Simulation summary

When RuIr2Ga3 (space group Cmmm) is calculated with DFT (r2SCAN), the unscreened intraband plasma energy is 5.85 eV, the lowest bare plasma energy over all polarisations is 5.67 eV, the ħω of the lowest plasmon is 19.83 eV, the total solar absorptance of an opaque surface is 46 %, the daylight transmission at 10 nm thickness is 32 % and the spectral width of the indefinite-permittivity range is 0.00 eV.

When Ca2WMoO6 (space group P21/c) is calculated with r²SCAN+U shifted to the HSE06 gap, the calculated offset of the absorption onset above the band gap is 0.44 eV, the direct optical absorption onset E_onset at 10 μm⁻¹ is 2.45 eV, the α at 589 nm (direct transitions only) is 1.3 per μm and the ideal solar cell efficiency for a 0.5 μm thick absorber with direct absorption only is 20.9 %.

We ran r²SCAN+rVV10 on K4NaCuO2S (space group P4/mmm) and found that its S 3p orbital occupancy per atom is 5.3 and its centroid of the occupied S 3p PDOS (E_VBM = 0) is -1.32 eV.

When K2ThP2 (space group P-3m1) is calculated with r²SCAN+rVV10, the DOS effective mass md* of the conduction band is 3.3 m_0, the effective density of states in the conduction band at room temperature is 1.5e+20 cm⁻³, the energy offset of the second conduction band from the first is 0.81 eV, the hole effective mass mh* is 1.5 m_0, the hole DOS effective mass is 8.0 m_0 and the effective density of states at the valence band edge at room temperature is 5.7e+20 cm⁻³.

We ran DFT (r2SCAN) on GaZrS (space group P4/nmm) and found that its minimum Ga–Ga interatomic distance is 2.54 Å and its nearest-neighbour bond length d(Zr–S) is 2.66 Å.

When SrZnGa3 (space group I-4m2) is calculated with DFT (r2SCAN), the unscreened intraband plasma energy is 5.04 eV, the lowest bare plasma energy over all polarisations is 3.69 eV, the ħω of the lowest plasmon is 12.86 eV, the total solar absorptance of an opaque surface is 41 %, the daylight transmission at 10 nm thickness is 15 % and the spectral width of the indefinite-permittivity range is 0.00 eV.

When SrFeIrO6 (space group P312) is calculated with r²SCAN+U, the ∂Eg/∂p is -5.1 meV/GPa, the calculated derivative of the band gap with respect to ln V is 0.48 eV, the calculated volume deformation potential of the minimum direct band gap is 0.49 eV, the log-log slope of magnetic moment versus volume is 0.17 and the bulk modulus under hydrostatic loading is 93.9 GPa.

When Sc2Pt4GaSn (space group Amm2) is calculated with DFT (r2SCAN), the perceptual lightness L* is 75, the color coordinate a* is 3, the CIELAB b* is 4 and the C*ab is 5.

When MgHfO3 (space group Pnma) is calculated with DFT (r2SCAN), the average Bader charge of Mg is 1.76 e, the average Bader charge of Hf is 2.71 e and the average Bader charge of O is -1.49 e.

When Sr2GaSi (space group P2_1/m) is calculated with DFT (r2SCAN), the ΔHf is -0.53 eV per atom.

When La2AgSi2 (space group C2/m) is calculated with DFT (r2SCAN), the second-order elastic constant C11 is 105 GPa, the second-order elastic constant C12 is 54.3 GPa, the second-order elastic constant C13 is 41.0 GPa, the second-order elastic constant C22 is 128 GPa, the second-order elastic constant C23 is 47.7 GPa and the second-order elastic constant C33 is 130 GPa.

When YBi2O4Se (space group P4/mmm) is calculated with hybrid DFT (HSE06), the max abs(m) in Se atomic spheres is 0.75 μ_B.